LaPdRuSn2 (space group I-4m2), +1.6% uniaxial strain along [001] | PBE | V/N 22.9 Å3/atom
monoclinic Cd₂MgO₄Zn (space group Pm, monoclinic) | MACE-MPA-0 (machine-learned potential) | V/N 14.5 Å3/atom